* amorphous ternary oxide containing gallium and zinc in a mole ratio of 1 to 2, Zn atom (bonded to 3 O; 3.89 Å from the defect) at interstitial H (charge +1; as a hydroxyl; nearest metals Zn at 2.3 Å, Zn at 2.4 Å, Ga at 2.6 Å, Zn at 2.7 Å and Zn at 3.1 Å): HSE06 on r²SCAN geometries (remark: such values missed their lab check; a learned potential made the glass; includes a lasting rearrangement of the glass) ⁶⁷Zn NQCC (C_Q) 53.7 MHz
* AlN (aluminum nitride), pair made of substitutional B on the Al site and a vacancy on the N sublattice, charge +3, Cs symmetry, local vibrational mode: the highest of 2: r2SCAN meta-GGA ω_harm 977 cm^-1, harmonic vibrational frequency with the defect's ¹¹B replaced by ¹⁰B 1005 cm^-1
* NH₂-treated Ga dangling bond (N3 back-bonded) near the SiO₂/GaN interface on the polar faces, 0.7 Å from the SiO₂/Ga-face GaN(0001) interface (interface 1), on the GaN side: HSE06 hybrid DFT (remark: one site in one model; a lower structure may be missing; the passivant also bonds to other atoms; its depth differs with its charge; this method missed its lab check) thermodynamic charge transition level ε(+2/0) referenced to the GaN valence band maximum 0.71 eV
* an extra Mn atom in hydrogenated amorphous silicon carbonitride (SiCN:H) with 39% H, charge 0, mean over cells' lowest sites: HSE06 on r²SCAN geometries (remark: not checked against measurements; the glass is a bond-switching model; the glass settled further in some cells) E_sol (ref. free Mn atom) -1.65 eV
* Cu grain-boundary diffusion in the Σ = 11 (113)[11̄0] symmetric tilt GB of FCC Al: RPBE (remark: the same calculation in r2SCAN missed its lab check) E_seg relative to the most stable bulk Al site (negative = bound) -0.05 eV
* H-terminated 3C-SiC(001)-(2×1), reaction H(g) + H* → H2(g) (abstraction by a radical) at a surface Si atom, surface supercell of 1.52 nm²: HSE06-D3(BJ)//r²SCAN+rVV10 (remark: not checked against measurements) overall reaction energy, from separated reactants to separated products -0.75 eV, reaction energy from separated reactants to adsorbed products, before desorption -0.81 eV, desorption energy of the volatile product 0.06 eV
* rhombohedral LaAlO3 (R-3c), Rh on Al's site: DD-RSH-CAM (remark: the carriers may be the host's own; a charge may not be stable) most positive thermodynamically stable charge state 4 e
* single Al atom adsorbed at an A-type, square-microfaceted step of Pd(111): DFT (PBEsol) (remark: the same calculation in r2SCAN+rVV10 missed its lab check on metal adatoms; one such structure, met by chance) adsorption energy from the isolated gas-phase atom, surface-incorporated or rearranged configuration -6.236 eV
* reaction Ni(acac)2* + H* → Ni(acac)* + Hacac* on Ni/Si-terminated NiSi(111) precovered with 2.6 H per nm², 1.54 nm² cell, Hacac: acetylacetone (enol), acac: acetylacetonate: harmonic transition-state theory on optB88-vdW//rev-vdW-DF2 (remark: the same calculation in rev-vdW-DF2 missed its lab check on clean surfaces' barriers; the layer rearranges into a higher form than its reference, and a lower one may exist; the barrier may be far too high, as the path may not begin at the reactant's lowest pose; only an estimate, as no saddle converged; may be too fast, as any rise to the separated fragments isn't counted) log10 of the forward rate constant in s⁻¹ at 200 °C, per site at unit coverages -5.2, log10 of the forward rate constant in s⁻¹ at 300 °C, per site at unit coverages -2.2, log10 of the forward rate constant in s⁻¹ at 400 °C, per site at unit coverages -0.1
* amorphous InGaZnO4 of low density (4.75 g/cm³), O atom (bonded to 1 In, 1 Ga and 1 Zn; 3.77 Å from the defect) at an O vacancy holding two H (charge 0; as two H on metals; the missing O was bonded to 1 In and 3 Zn; nearest metals Zn at 1.8 Å, In at 1.9 Å, Zn at 2.0 Å, Zn at 3.2 Å and Zn at 3.2 Å): r2SCAN meta-GGA (remark: not checked against measurements; a learned potential made the glass; includes a lasting rearrangement of the glass; with the core hole its sign may differ) initial-state O 1s binding energy relative to the average for oxygen in the defect-free film 0.34 eV, initial-state O 1s core-level shift (CLS) from the same atom's binding energy in the pristine structure -0.14 eV
* TaC (tantalum carbide) (Fm3̄m), Ar at a vacancy trap on the C sublattice, Ar coordinated by 6 Ta and 12 C: RPBE on rescaled r²SCAN geometries (remark: not checked against measurements; the small cell strains the interstitial, raising its energy) binding energy of interstitial argon to the vacancy excluding ZPE (positive for attraction) 4.67 eV, Eb(Ar–vacancy) for interstitial Ar (positive = bound, incl. r²SCAN ZPE) 4.68 eV
* CuCl adsorbed on Al/Cu-terminated η2-CuAl(001) (axes b < c < a): detailed balance with unit sticking on rev-vdW-DF2 (remark: this method missed its lab check on binding energies) log10 of the thermal desorption rate constant k_des in s⁻¹ at 200 °C -20.8, log10 of the thermal desorption rate constant k_des in s⁻¹ at 300 °C -14.4, log10 of the thermal desorption rate constant k_des in s⁻¹ at 400 °C -9.9